DFT results

formula, symmetry, theory, polycrystalline transverse sound velocity [km/s], θD from the mean sound velocity [K]
CsRbF2 (cesium rubidium fluoride), P4/mmm, DFT-PBEsol, 1.684, 193.0